{"formula": "Bi2Sb2Se3TeS2", "sg": "Pm", "xc": "PBE+D3", "remark": "doubtful: it includes the strain energy of another functional's geometry", "E_mix (ref. Bi2Sb2Se3Te3 and Bi2Sb2Se3S3, both R3m) [meV atom⁻¹]": 3.754}